CpH adsorbed on W(110) was studied in rev-vdW-DF2, where its shortest C–W bond length between adsorbate and surface equals 2.21 Å, its shortest H–W bond length between adsorbate and surface equals 2.10 Å, its longest C-C bond length in the adsorbate equals 1.52 Å and its internal C-H bond length of the adsorbate equals 1.15 Å.